Computed values

1. Zr-Ir-Ga compound Zr$_2$Ir$_3$Ga$_2$ [R$\bar{3}$m]: optB88-vdW density of states within about 0.2 eV of the Fermi level 0.322 states/eV per atom
2. francium sodium iodide (FrNa$_3$I$_4$) [Cmmm]: DFT (PBEsol) energy of formation -1.4 eV per atom